Calculated properties

Task: estimate the r2SCAN result for Cs₃Ag [No. 187].
Answer: crystallographic density D_x 2.28 g/cm³, E_hull (compound itself excluded from the hull) 23 meV per atom, cohesive energy (E_coh) 1.21 eV per atom and total density of states (TDOS) at E_F 0.87 per eV per atom